HISS gives an O vacancy with added NH near the interface of amorphous SiO2 on amorphous InGaZnO4 (model 2) (2.3 Å into the amorphous InGaZnO4 from interface 1) (remark: one site in one model; a metastable level in HSE06; the glass itself may hold the carrier; the passivant doesn't stay bonded at the defect; the defect moves or rebonds away from this site; includes a wider rearrangement of the stack; an unsure charge correction; the same calculation in HSE06 missed its lab check) a transition level above valence band of amorphous InGaZnO4 (+5/+4) of 2.58 eV.
ωB97X-D3(BJ) predicts that the gas-phase ligand exchange AlH(CH3CH(CH3)O)(CH3) + AlH3 → AlH2(CH3CH(CH3)O) + AlH2(CH3) has a Al-C distance (reacting bond in the first reactant) of 1.94 Å, a Al-C Mayer bond order (reacting bond in the first reactant) of 1.09, a Hirshfeld charge on the Al in the first reactant of 0.58 e, a Al-H distance (reacting bond in the second reactant) of 1.59 Å, a Al-H Mayer bond order (reacting bond in the second reactant) of 0.95 and a Hirshfeld charge on the Al in the second reactant of 0.49 e.
r2SCAN on HSE06 geometries predicts that P on Si's site next to Ti on Hf's site in HfSiO4 (I41/amd) (charge -1, spin 1, about Cs symmetry, nucleus: O with 1 Si at 1.60 Å, 1 Hf at 2.16 Å and 1 Ti at 2.19 Å, 2.19 Å from the atom with the most spin, mean of 2 alike) (remark: in a test radical the isotropic part was over 25% off the all-electron value) has an isotropic ¹⁷O hyperfine coupling a of 1.23 MHz and an axial ¹⁷O hyperfine coupling b (A∥ = a + 2b) of 0.42 MHz.
binary-encounter-Bethe (BEB) theory on G0W0 levels//ωB97X-D3(BJ) predicts that gaseous ZnEtCl (name: chloro(ethyl)zinc) (remark: not checked against measurements) has a total electron-impact ionization cross section at 100 eV of 12.1 Å², a total electron-impact ionization cross section at 200 eV of 9.90 Å², a total electron-impact ionization cross section at 500 eV of 6.13 Å² and a total electron-impact ionization cross section at 1000 eV of 3.84 Å².
HISS gives a Si dangling bond (backed by three O) with added S near the interface of SiO2 on Si0.75Ge0.25(001) strained to Si (d_int = 3.6 Å (in a-SiO₂, from interface #2)) (remark: one site in one model; the site was built around H, so may be tight; a lower structure may be missing; not checked against measurements) a passivation reaction energy (negative if exothermic) exchanging atoms with orthorhombic S8 (Fermi level at mid-gap of Si0.75Ge0.25) of -1.36 eV and a passivation reaction energy (negative if exothermic) from H2S, releasing H2 (Fermi level at mid-gap of Si0.75Ge0.25) of -0.86 eV.
HSE06 predicts that Zn on Si's site in zinc-blende SiGe (F-43m) (an ordered alloy, charge -1, spin 1/2, about Cs symmetry, nucleus: Ge with 3 Si at 2.38 to 2.41 Å and 1 Zn at 2.39 Å, 3.93 Å from the atom with the most spin, mean of 2 alike) (remark: probably depends on the cell's size; the isotropic part lacks core polarization) has a principal ⁷³Ge hyperfine value (smallest in size) of -1.97 MHz, a principal ⁷³Ge hyperfine value (middle in size) of -2.18 MHz and a principal ⁷³Ge hyperfine value (largest in size) of -7.56 MHz.
r2SCAN with HSE06 band edges predicts that the Fe(Zr) defect in hafnium zirconium oxide (HfZrO₄) (P1̄) (ordered alloy, under the most favorable growth conditions for the defect, Δμ_Fe = -2.59 eV and Δμ_Zr = -9.04 eV relative to the elemental phases) (remark: not converged with the cell's size; not checked against measurements) has a formation energy with Fermi level at valence band top (charge -3) of 12.53 eV.
DD-PBE0 on HSE06 geometries predicts that N(O)-Ge(Y) in bixbyite Y₂O₃ (S = 1/2 center of charge -1 and roughly C1 symmetry, on the Y site coordinated by 6 O at 2.28 Å on average) (remark: this charge is never the stable one) has a net spin on all the Ge atoms of 0.47 electrons, a net spin on all the N atoms of 0.16 electrons, a net spin on all the O atoms of 0.33 electrons and a net spin on all the Y atoms of 0.04 electrons.
r2SCAN-D4/SMD//B3LYP-D4 predicts that the aqueous cleavage of the Si-O bond of Si(OH)3-OAs(OH)2 (a cluster model of arsenic-doped oxide) by H3PO4 with H3O⁺ (3 further explicit waters, etchant at 1 mol/L, its parts already together, associative path) (remark: this method missed its lab check; a structure keeps a stray imaginary mode) has a Gibbs energy of the reactant complex relative to the separated reactants (25 °C) of 5.8 kJ/mol.
DD-PBE0 on HSE06 geometries predicts that La(Zr)-Hf(Zr) in m-ZrO₂ (charge 0, spin 1/2, about C1 symmetry, nucleus: Hf with 7 O at 2.02 to 2.50 Å, part of the defect, 2.04 Å from the atom with the most spin) (remark: a lower, rearranged state exists; the isotropic part lacks core polarization) has an isotropic ¹⁷⁷Hf hyperfine coupling a of -20.5 MHz and an axial ¹⁷⁷Hf hyperfine coupling b (A∥ = a + 2b) of -0.85 MHz.
r2SCAN predicts that an O atom (bonded to 2 In, 1 Ga and 1 Zn; 4.00 Å from the defect) at an O vacancy (charge 0; the missing O was bonded to 2 Ga and 1 Zn; nearest metals Zn at 1.6 Å, Ga at 1.7 Å, Ga at 2.3 Å, Ga at 2.8 Å and Zn at 3.7 Å) in amorphous In-Ga-Zn oxide (In:Ga:Zn = 1:2:1) (remark: not checked against measurements; a learned potential made the glass; with the core hole its sign may differ) has an initial-state O 1s binding-energy shift (relative to its element's mean in the defect-free film) of 0.37 eV and an initial-state O 1s binding-energy shift (relative to the same atom without the defect) of -0.07 eV.
LAK on r2SCAN geometries gives an H atom (of a hydroxyl; nearest O at 0.961 and 2.33 Å; its O has Ga at 1.87 Å (which has 4 O), Zn at 2.10 Å (4 O)) at interstitial H (charge -1; as a hydroxyl; nearest metals Ga at 2.4 Å, Ga at 2.6 Å, Zn at 2.7 Å, Ga at 2.8 Å and Ga at 2.8 Å) in amorphous GaZnO_x (Ga/Zn = 1/1) (remark: such values missed their lab check, which had only other elements; a learned potential made the glass; metals trap two of the electrons) a quadrupole coupling C_Q of ²H of 0.315 MHz and a field-gradient asymmetry η of 0.03.
r2SCAN with HSE06 band edges gives Pd on Zn's site in zinc-blende ZnS (F-43m) (remark: such peaks were too low in GaN) an emission peak if radiative (hole capture at charge -1) of 1.53 eV.
PBEsol predicts that a single Pd atom adsorbed on Rh(110) has a distance to the nearest Rh atom (at its lowest site) of 2.59 Å, a height above the clean surface's outermost atom (at its lowest site) of 1.33 Å, a Bader charge (at its lowest site) of -0.12 e and a magnitude of its Hirshfeld spin moment (at its lowest site) of 0.00 μB.
HSE06 gives Hᵢ-N(B) in h-BN (P6₃/mmc) (at the measured lattice, charge -2, spin 1/2, about C1 symmetry, nucleus: N with 3 B at 1.42 to 1.53 Å, 2.49 Å from the atom with the most spin) a net p spin on the atom (in its PAW sphere) of 0.011 electrons.
r2SCAN gives hydrogen interstitial (H_i) in a-In-Si-Zn-O with In:Si:Zn = 3:1:2 (simulation cell of 145 atoms, sample ID 3) (remark: a learned potential made the glass; not checked against measurements; the RPA puts such levels lower in energy) a transition level below conduction band (+1/-1, between each charge's most stable site, counting only the hydride at -1) of -0.75 eV.
r2SCAN+rVV10 gives the reaction GaEt3 → GaEt2* + Et* (dissociative adsorption) on bare Si(100), with buckled dimers (p(2×2)) (1.18 nm² cell) (remark: its k-points omit Γ, so the gap may be too wide) a highest occupied level of the slab (before the step, relative to vacuum) of -5.34 eV and a lowest unoccupied level of the slab (before the step, relative to vacuum) of -4.90 eV.
optB86b-vdW on r2SCAN geometries predicts that Nb diffusion by exchange with a vacancy in hexagonal titanium aluminum nitride (Ti₂AlN) (P6₃/mmc) (Al-site substitutional–vacancy pair, vacancy also on the Al site) (remark: not checked against measurements; activation energies built on it missed their lab check) has a migration barrier (within the (001) plane) of 0.85 eV and a top of the highest hop in which the guest moves (above the lowest guest-vacancy pair) of 0.70 eV.
r2SCAN+rVV10 predicts that initially bare α-Al2O3(1-102), after replacing 6.6 O per nm² by 2 Cl each (1.22 nm² cell) (remark: a rebuilt layer, which a real surface needn't reach) has a highest occupied level of the slab's upper half (relative to vacuum) of -8.26 eV and a lowest unoccupied level of the slab's upper half (relative to vacuum) of -2.85 eV.
r2SCAN gives near-interface Sn_Ga in an a-Al₂O₃/a-InGa₃Zn₂O₈ stack (2.2 Å into the amorphous InGa3Zn2O8 from interface 1, at a site bonded to 4 O, Fermi level at the VBM of amorphous InGa3Zn2O8, against grey Sn and α-Ga) (remark: one site in one model; not checked against measurements) a formation energy (charge +1) of -0.66 eV.
r2SCAN ΔSCF on r2SCAN+rVV10 geometries gives a Cl atom (bonded to Hf; accepting an H bond from O) of intact adsorbed HfCp2Cl2 on hydroxylated monoclinic HfO2(-111), with 2.3 terminal OH and 2.3 bridging OH per nm² (coverage 0.76 per nm²) (remark: its lab check passed, but had no case like this) a core-level Cl 2p3/2 binding energy (from the vacuum level of the adsorbate-free surface, calibrated to one measured line) of 203.27 eV.
PBE0-D3(BJ)//ωB97X-D3(BJ) gives the gas-phase dissociation CoCp(CO)(SMe2) → CoCp(CO) + Me2S (remark: not checked against measurements; a ground state's spin is unsure) a bond dissociation energy at 0 K of 0.65 eV.
r2SCAN gives cubic Al-Sc compound Al₃Sc (Pm3̄m) (L12, pulled along [221], free to relax laterally and in shear) a Young's modulus (at small strain) of 199 GPa.
harmonic transition-state theory on r2SCAN+rVV10//rev-vdW-DF2 gives the elementary step CH₃CH(CH₃)OH* → CH₃CH(CH₂)OH* + H* on the Ir(111) surface precovered by 2.5 Me-amd nm⁻² (1.61 nm² cell, Me-amd: N,N'-dimethylacetamidinate) (remark: the same calculation in rev-vdW-DF2 missed its lab check on clean surfaces' barriers; any barrier to entering the layer is left out; may be too fast, as any rise to the separated fragments isn't counted) a log10 of the reaction probability per collision from the gas (300 °C, if the layer doesn't block it) of -4.4.
rev-vdW-DF2 on r2SCAN+rVV10 geometries predicts that the reaction Mg-O + HCl → Mg-Cl + H-O of one molecule with one Mg-O bond in MgSiO₃ glass (at a representative 2.1 Å Mg–O bond, with the attacked Mg coordinated by 5 O, and the leaving O by 1 Si and 3 Mg at 89°, 94° and 141° to that bond) (remark: the same calculation in r2SCAN+rVV10 missed its lab check on reaction energies; a learned potential made the glass; other bonds change too; the search is unsure in glasses with a metal; the molecule falls apart with no barrier; includes a settling of the glass itself) has a reaction energy (from the free gas and the empty glass, negative if favourable) of 0.08 eV.
binary-encounter-Bethe (BEB) theory on G0W0 levels//ωB97X-D3(BJ) predicts that gaseous SiCpCl (name: chloro(cyclopentadienyl)silicon) (remark: this method missed its lab check) has a peak total electron-impact ionization cross section of 19.0 Å².
HSE06 on r2SCAN geometries gives a Zn atom (neighbours O at 1.90, 1.95 and 2.01 Å; H at 1.66 Å; nearest metal Zn at 2.81 Å; 1.66 Å from the defect) at an O vacancy holding one H (charge -1; as H on metal; the missing O was bonded to 4 Zn; nearest metals Zn at 1.7 Å, Zn at 2.0 Å, Zn at 2.3 Å, Zn at 2.7 Å and Zn at 3.3 Å) in amorphous GaZnO_x (Ga/Zn = 1/2) (remark: such values missed their lab check; a learned potential made the glass; it may ionize in a larger cell; metals trap two of the electrons, and in HSE06 such forms are almost never as stable as charge +1; includes a lasting rearrangement of the glass) a quadrupole coupling C_Q of ⁶⁷Zn of 18.3 MHz and a field-gradient asymmetry η of 0.49.
r2SCAN ΔSCF on HSE06 geometries predicts that a Ge atom (bonded to 1 O at 1.76 Å and 3 Ge at 2.52 to 2.67 Å; 1.4 Å from the defect's centre; 1.4 Å into the Ge from the interface) at an O vacancy (charge 0; 0.9 Å into the Ge from the interface) in a stack of GeO₂/Ge(001) (remark: atoms' shifts narrowly missed their lab check; one small model of the interface) has a core-level Ge 2p binding-energy shift (relative to the mean line inside the Ge without the defect) of 0.49 eV.
HISS predicts that an oxygen vacancy near the a-Al₂O₃/β-Ga₂O₃(2̄01) interface (within a-Al₂O₃, 3.7 Å beyond interface 1, first shell of 3 Al) (remark: one site in one model; a lower structure may be missing; the same calculation in HSE06 missed its lab check) has a transition level above valence band of β-Ga2O3 (+2/0) of 5.03 eV.
PW6B95-D3(BJ)//ωB97X-D3(BJ) predicts that the gas-phase ligand exchange Ir(EtCp)(CO)2 + AlH3 → IrH(CO)2 + AlH2(EtCp) (remark: not checked against measurements; one step's saddle wasn't found in DFT) has a transition-state enthalpy at 298 K (relative to the separated reactants, singlet path, step 1 of 2) of 20.7 kJ/mol.
r2SCAN predicts that a Ga atom (bonded to 4 O; 3.51 Å from the defect) at an O vacancy (charge +2; the missing O was bonded to 4 Zn; nearest metals Zn at 2.3 Å, Zn at 2.4 Å, Zn at 2.4 Å, Zn at 3.3 Å and Zn at 3.4 Å) in InGaZnO₄ in the amorphous phase (remark: not checked against measurements; a learned potential made the glass; without the cell's charged background, about 0.2 eV higher per unit of positive charge; with the core hole its sign may differ) has an initial-state Ga 1s binding-energy shift (relative to its element's mean in the defect-free film) of -0.09 eV and an initial-state Ga 1s binding-energy shift (relative to the same atom without the defect) of 0.05 eV.
rev-vdW-DF2//r2SCAN+rVV10 predicts that the reaction HfH* + F* + SiH4(g) → HfH2* + SiH3F(g) at a top Hf atom (originally bonded to 6 F) on amorphous HfOF2 (1.39 nm² cell) (remark: not checked against measurements; one site of one small amorphous model) has a reaction energy of the ligand's uptake of 0.88 eV.